Calculated properties

Task: estimate the optB88-vdW//rev-vdW-DF2 result for CH3O adsorbed on Ru(0001) precovered with 2.5 acac per nm² (1.59 nm² cell, acac: acetylacetonate) (remark: the same calculation in rev-vdW-DF2 missed its lab check on clean surfaces; the clean surface's cell may differ in width).
Answer: change in E_ads with respect to the pristine surface (positive = less strongly bound) 0.04 eV

Q: What does r2SCAN+rVV10//rev-vdW-DF2 give for adsorbed SiH2I2 on NiSi(111) (mixed Ni/Si termination, I precoverage 5.2 nm⁻²) (1.16 nm² surface supercell) (remark: the same calculation in rev-vdW-DF2 missed its lab check on clean surfaces; it may split as it lands; an adsorbed state may be short-lived; it binds differently on the clean surface)?
A: The change in E_ads with respect to the pristine surface (positive = less strongly bound) is 0.27 eV.

Task: estimate the rev-vdW-DF2 result for MoOCl3 on H-precovered Mo(110) (10.7 H/nm²) (1.12 nm² surface supercell) (remark: this method missed its lab check on clean surfaces; it may split as it lands; an adsorbed state may be short-lived).
Answer: change in E_ads with respect to the pristine surface (positive = less strongly bound) 1.01 eV

Task: estimate the RPBE//rev-vdW-DF2 result for H2O2 adsorbed on the Ir(111) surface with 1.9 preadsorbed Cp ligands per nm² (1.61 nm² surface supercell) (remark: the same calculation in rev-vdW-DF2 missed its lab check on clean surfaces; the layer has a lower arrangement that the search missed; the clean surface's cell may differ in width).
Answer: change in E_ads with respect to the pristine surface (positive = less strongly bound) 0.18 eV